Li-In co-doped wurtzite ZnO with 25% Li and 25% In on the cation sites, zero stress, single Zn₂₄Li₁₂In₁₂O₄₈ SQS, monodomain state / r²SCAN (remark: the same calculation in r2SCAN+rVV10 missed its lab check) / piezoelectric constant d33: 44.3 pm/V / piezoelectric constant d31: -17.7 pm/V / piezoelectric constant d15: -14.0 pm/V / piezoelectric constant d33,f of a clamped film (along c): 17.89 pm/V
germanium-doped Hf₀.₂₅Zr₀.₇₅O₂ in the polar Pca2_1 phase, Ge on 3.12% of cation sites, mechanically free, single Zr₂₄Hf₇GeO₆₄ SQS, monodomain, long axis as 1, polarization as 3, sign of P taken from the fluorite reference / r²SCAN (remark: not checked against measurements) / piezoelectric constant d33: -1.9 pm/V / piezoelectric constant d31: -5.3 pm/V / piezoelectric constant d32: -2.4 pm/V / piezoelectric constant d15: -5.2 pm/V / piezoelectric constant d24: 9.6 pm/V / piezoelectric constant d33,f of a clamped film (along c): -3.99 pm/V
wurtzite GaN containing 37.5 at.% scandium relative to total cations, zero stress, single Ga₃₀Sc₁₈N₄₈ SQS, monodomain state / PBEsol (remark: the same calculation in r2SCAN+rVV10 missed its lab check) / piezoelectric constant d33: 16.4 pm/V / piezoelectric constant d31: -6.4 pm/V / piezoelectric constant d15: -3.5 pm/V / piezoelectric constant d33,f of a clamped film (along c): 8.80 pm/V
Ca-Hf co-doped wurtzite GaN with 25% Ca and 25% Hf on the cation sites, zero stress, single Ga₂₄Ca₁₂Hf₁₂N₄₈ SQS, monodomain state / r²SCAN (remark: the same calculation in r2SCAN+rVV10 missed its lab check) / piezoelectric constant d33: 22.8 pm/V / piezoelectric constant d31: -8.9 pm/V / piezoelectric constant d15: -3.7 pm/V / piezoelectric constant d33,f of a clamped film (along c): 11.13 pm/V
wurtzite AlN with Ca on 2.08% of the cation sites and O on 2.08% of the anion sites, stress-free, one quasi-random Al47CaN47O cell, single domain / LDA (remark: the same calculation in r2SCAN+rVV10 missed its lab check) / piezoelectric constant d33: 6.5 pm/V / piezoelectric constant d31: -2.7 pm/V / piezoelectric constant d15: -3.3 pm/V / piezoelectric constant d33,f of a clamped film (along c): 4.79 pm/V
Ca-Ta co-doped wurtzite GaN with 33.3% Ca and 16.7% Ta on the cation sites, zero stress, single Ga₂₄Ca₁₆Ta₈N₄₈ SQS, monodomain state / PBEsol (remark: the same calculation in r2SCAN+rVV10 missed its lab check; uncertain, as one strain is very soft; functionals disagree widely) / piezoelectric constant d33: 23.5 pm/V
wurtzite ZnO containing 16.7 at.% strontium relative to total cations, zero stress, single Zn₄₀Sr₈O₄₈ SQS, monodomain state / HSE06 (remark: the same calculation in r2SCAN+rVV10 missed its lab check) / piezoelectric constant d33: 15.9 pm/V / piezoelectric constant d31: -7.5 pm/V / piezoelectric constant d15: -12.1 pm/V / piezoelectric constant d33,f of a clamped film (along c): 7.46 pm/V
wurtzite Al₀.₇₅Sc₀.₂₅N alloyed with Zn at 2.08% of the metal sites and O at 2.08% of the non-metal sites, zero stress, single Al₃₅Sc₁₂ZnN₄₇O SQS, monodomain state / LDA (remark: the same calculation in r2SCAN+rVV10 missed its lab check) / piezoelectric constant d33: 19.2 pm/V / piezoelectric constant d31: -7.1 pm/V / piezoelectric constant d15: -3.1 pm/V / piezoelectric constant d33,f of a clamped film (along c): 10.75 pm/V
wurtzite Al₀.₇₅Sc₀.₂₅N containing 12.5 at.% lanthanum relative to total cations, zero stress, single Al₃₀Sc₁₂La₆N₄₈ SQS, monodomain state / r2SCAN+rVV10 (remark: this method missed its lab check) / piezoelectric constant d33: 18.0 pm/V / piezoelectric constant d31: -7.5 pm/V / piezoelectric constant d15: -6.1 pm/V / piezoelectric constant d33,f of a clamped film (along c): 10.05 pm/V
ZrO₂ (polar orthorhombic, No. 29) doped with Sr and Mo on 6.25% and 6.25% of the cation sites respectively, mechanically free, single Zr₂₈Sr₂Mo₂O₆₄ SQS, monodomain, long axis as 1, polarization as 3, sign of P taken from the fluorite reference / LDA (remark: not checked against measurements; uncertain, as one strain is very soft; functionals disagree widely) / piezoelectric constant d33: -5.5 pm/V
wurtzite GaN with Ca on 8.33% of the cation sites and Ta on 4.17% of the cation sites, stress-free, one quasi-random Ga42Ca4Ta2N48 cell, single domain / LDA (remark: the same calculation in r2SCAN+rVV10 missed its lab check) / piezoelectric constant d33: 5.0 pm/V / piezoelectric constant d31: -2.3 pm/V / piezoelectric constant d15: -3.9 pm/V / piezoelectric constant d33,f of a clamped film (along c): 3.31 pm/V
polar orthorhombic (Pca21) HfO₂ with La on 6.25% of the cation sites and compensating vacancies on 1.56% of the O sites, mechanically free, single Hf₃₀La₂O₆₃ SQS, monodomain, long axis as 1, polarization as 3, sign of P taken from the fluorite reference / LDA (remark: not checked against measurements) / piezoelectric constant d33: -2.9 pm/V / piezoelectric constant d31: -1.5 pm/V / piezoelectric constant d32: -2.1 pm/V / piezoelectric constant d15: -2.1 pm/V / piezoelectric constant d24: 7.2 pm/V / piezoelectric constant d33,f of a clamped film (along c): -4.16 pm/V
wurtzite ZnO with Hf on 4.17% of the cation sites and compensating vacancies on 4.17% of the cation sites, stress-free, one quasi-random Zn44Hf2O48 cell, single domain / HSE06 (remark: the same calculation in r2SCAN+rVV10 missed its lab check) / piezoelectric constant d33: 11.5 pm/V / piezoelectric constant d31: -5.3 pm/V / piezoelectric constant d15: -10.2 pm/V / piezoelectric constant d33,f of a clamped film (along c): 4.89 pm/V
wurtzite Al₀.₈₃Sc₀.₁₇N containing 12.5 at.% lutetium relative to total cations, zero stress, single Al₃₄Sc₈Lu₆N₄₈ SQS, monodomain state / LDA (remark: the same calculation in r2SCAN+rVV10 missed its lab check) / piezoelectric constant d33: 22.9 pm/V / piezoelectric constant d31: -8.5 pm/V / piezoelectric constant d15: -2.9 pm/V / piezoelectric constant d33,f of a clamped film (along c): 11.96 pm/V
wurtzite AlN containing 33.3 at.% dysprosium relative to total cations, zero stress, single Al₃₂Dy₁₆N₄₈ SQS, monodomain state / PBEsol (remark: the same calculation in r2SCAN+rVV10 missed its lab check) / piezoelectric constant d33: 18.6 pm/V / piezoelectric constant d31: -8.0 pm/V / piezoelectric constant d15: -5.7 pm/V / piezoelectric constant d33,f of a clamped film (along c): 9.62 pm/V
polar orthorhombic (Pca21) ZrO2 with Sr on 6.25% of the cation sites and compensating vacancies on 3.12% of the O sites, stress-free, one quasi-random Zr30Sr2O62 cell, single domain, axis 1 the long one and 3 along the polarization as counted from fluorite / HSE06 (remark: not checked against measurements) / piezoelectric constant d33: -1.6 pm/V / piezoelectric constant d31: -2.5 pm/V / piezoelectric constant d32: -4.5 pm/V / piezoelectric constant d15: -8.4 pm/V / piezoelectric constant d24: 5.5 pm/V / piezoelectric constant d33,f of a clamped film (along c): -3.69 pm/V